With r²SCAN, we obtain for Sc4NiCu3 (space group P4/mmm) a modulus of rigidity (G) of 43.5 GPa, an E-modulus of 114 GPa, a ν of 0.31, a volumetric mass density of 5.37 g cm⁻³, a bulk modulus (K) of 101 GPa and a universal anisotropic index of 0.09.
With r²SCAN, we obtain for La3FeAu (space group C2/m) a magnetic moment per atom of 0.0 μ_B/atom.
Calculations on Zr₄SiTe₅ (space group C2/m) with r2SCAN+rVV10 yield a Fermi-level DOS including spin-orbit effects of 0.45 per eV per atom.
Calculations on Ga₆MnY₂ (space group Fm-3m) with r²SCAN yield a modulus of rigidity (G) of 44.4 GPa, an E-modulus of 113 GPa, a ν of 0.27, a volumetric mass density of 6.52 g cm⁻³, a bulk modulus (K) of 83.0 GPa and a universal anisotropic index of 1.0.
With r2SCAN+rVV10, we obtain for Sn2SiSe4 (space group P21/m) an effective mass of holes at 18° to the ab-plane normal of 0.30 m0, a hole effective mass at 18° from the a axis of 0.39 m0 and a hole effective mass along b of 1.4 m0.
With r²SCAN, we obtain for Au₃Pt₅ (space group Cmmm) a (ρλ)_max (worst transport axis) of 8.73 ×10⁻¹⁶ Ω m².
Calculations on Ga₂Zn₁₅Ba₂ (space group R-3m) with r²SCAN yield an unscreened plasma energy of the conduction electrons of 3.53 eV, an unscreened plasma energy (minimum over polarisation directions) of 3.34 eV, a lowest plasmon frequency of 11.64 eV, a plasmonic FOM (−Re ε/Im ε) at 633 nm of 0.47, an absorptance averaged over the solar spectrum in the opaque limit of 28 % and a T_lum (film thickness 10 nm) of 11 %.
Calculations on Y₅Si₂B₈ (space group P4/mbm) with r²SCAN yield a V/N of 14 Å3/atom.